- Ti$_{3}$Co$_{2}$Al$_{3}$ (P-62m): EAM (force field) (remark: doubtful: it relaxed to a cell whose proportions differ from the given one's by over 8%) mean atomic volume 16.3 A^3/atom
- Ba$_{6}$Mg$_{2}$In (Fmmm): DFT-r2SCAN unit-cell edge length a 6.177 Å, lattice parameter b 15.54 Å, c 18.56 Å
- 1T-TiTe$_{2}$, indium at the titanium position, on 1 of 9 sublattice sites: HSE06+D3(BJ) average DOS within approximately ±0.4 eV of the Fermi level 0.245 states/eV per atom
- TiRh$_{2}$Si (I4/mmm), neutral titanium-on-rhodium antisite, 32-atom host supercell: HLE17 average DOS within approximately ±0.4 eV of the Fermi level 0.554 states/eV per atom
- Rh$_{7}$Pt$_{5}$ (C2/m), iron at the rhodium position (next to 5 Pt and 7 Rh), on 1 of 21 sublattice sites: TASK average DOS within approximately ±0.4 eV of the Fermi level 1.298 states/eV per atom, degree of spin polarisation around E$_{F}$ 7.23 %, total spin magnetic moment of the cell 11.09 μB, maximum atom-resolved spin moment 3.598 μB
- full-Heusler Co$_{2}$MnGa (110) surface, 4.0 Å thin film: rSCAN average DOS within approximately ±0.2 eV of the Fermi level 0.892 states/eV per atom, degree of spin polarisation around E$_{F}$ -53.36 %, maximum atom-resolved spin moment 3.551 μB
- HfCoGe (Pnma): DFT-PBEsol mean atomic volume 14.7 A^3/atom
- NbCo$_{4}$Ni (F-43m), tungsten at the niobium position, on 1 of 4 sublattice sites: DFT-PBEsol substitutional energy 0.82 eV